DFT results

According to r2SCAN+rVV10, the reaction O-H* + HfCl4 → O-HfCl3* + HCl at a full inhibitor layer of (dimethylamino)trimethylsilane (bound by SiMe3(NMe2) → SiC3H9* + C2H6N*; 0.7 per nm²) on dried non-crystalline SiO2 featuring exposed, strained Si sites and free OH groups at an areal density of 1.4 nm⁻² (1.45 nm² cell) (remark: not checked against measurements; one patch of a glass that a learned potential made; the slab has a lower form) has a ΔE_TS (vs. separated reactants) of -0.31 eV, an activation barrier from the adsorbed state of 0.66 eV, a shift of the transition-state energy by the inhibitor, inhibited less uninhibited surface, each at its best site of 0.01 eV, an energy of the adsorbed products relative to the separated reactants of -0.66 eV and a reaction energy including product desorption, relative to the separated reactants of -0.37 eV.